Calculated properties

Q: What does HSE06 on r2SCAN geometries give for a Zn atom (bonded to 4 O; 2.08 Å from the defect) at an O vacancy with one H 3.8 Å away (charge -1; as H on metal; the missing O was bonded to 2 Ga and 1 Zn; the metals nearest to the vacant site are Zn at 1.7 Å, Ga at 1.8 Å, Zn at 2.1 Å, Zn at 2.4 Å and Zn at 2.8 Å) in non-crystalline Ga-Zn oxide of metal composition Ga:Zn = 1:2 (remark: such values missed their lab check; a learned potential made the glass; metals trap two of the electrons, and in HSE06 such forms are almost never as stable as charge +1)?
A: The C_Q(⁶⁷Zn) is 11.6 MHz.

Q: What does DFT (r2SCAN) give for a Zn atom (bonded to 5 O at 1.92 to 2.36 Å) in amorphous Ga-Zn oxide (Ga:Zn = 1:1) (defect-free, quenched sample 4) (remark: such values missed their lab check; a learned potential made the glass)?
A: The C_Q(⁶⁷Zn) is 16.5 MHz and the η (EFG) is 0.68.

Q: What does HSE06 on r2SCAN geometries give for a Zn atom (bonded to 4 O; 2.98 Å from the defect) at an O vacancy with one H 3.5 Å away (charge -1; as H on metal; the missing O was bonded to 1 In and 3 Zn; the metals nearest to the vacant site are In at 1.6 Å, Zn at 1.9 Å, Zn at 2.6 Å, Zn at 2.6 Å and Zn at 3.0 Å) in non-crystalline In-Zn oxide of metal composition In:Zn = 1:5 (remark: such values missed their lab check; a learned potential made the glass; metals trap two of the electrons, and in HSE06 such forms are almost never as stable as charge +1; includes a lasting rearrangement of the glass)?
A: The C_Q(⁶⁷Zn) is -23.6 MHz.

Task: estimate the DFT (r2SCAN) result for a Zn atom (bonded to 4 O; 3.61 Å from the defect) at an O vacancy holding two H (charge 0; as two H on metals; the missing O was bonded to 1 In and 3 Zn; nearest metals Zn at 1.9 Å, Zn at 2.0 Å, In at 2.1 Å, Zn at 2.7 Å and Zn at 2.9 Å) in non-crystalline In-Zn oxide of metal composition In:Zn = 1:2 (remark: such values missed their lab check; a learned potential made the glass).
Answer: C_Q(⁶⁷Zn) -8.7 MHz and η (EFG) 0.55